Simulation summary

Q: What does WC give for NaLaZr2O6 (Fm-3m) (remark: doubtful: it includes the strain energy of another functional's geometry)?
A: The relative energy vs. the Cm polymorph is 102.2 meV/atom.

Q: What does PET-OMat-S (machine-learned potential) give for Ni5Zn4Sn (P4/mmm)?
A: The formation energy from the elements is -0.19 eV atom⁻¹.

Q: What does DFT-LDA give for TiSiO4 (Cmmm) (remark: doubtful: it includes the strain energy of another functional's geometry)?
A: The formation energy from the elements is -3.22 eV atom⁻¹.

Q: What does DFT (PBEsol) give for ordered PbS0.5Se0.5 (R-3m)?
A: The formation energy from the elements is -0.54 eV atom⁻¹.

Q: What does DFT (PBE) give for PdSn4 (Ccce)?
A: The first-shell Pd bond distance (max.) is 2.841 Å.

Task: estimate the DFT (PBE) result for RuCoIrNiSi8 (Pmm2) (remark: doubtful: it includes the strain energy of another functional's geometry).
Answer: formation energy from the elements -0.35 eV atom⁻¹

Task: estimate the DFT-LDA result for Ge3ZrHf2O9 (P4/mmm) (remark: without LO-TO splitting).
Answer: ω_max(Γ) 839 cm-1

Q: What does DFT (PBEsol) give for Ni3Si (Pm-3m) (remark: without LO-TO splitting)?
A: The ω_max(Γ) is 339 cm-1.